DFT results

We ran MACE-MPA-0 (machine-learned potential) on orthorhombic HgAuCsTe2 in Cmme, orthorhombic and found that its atomic volume is 39.7 Å^3/atom.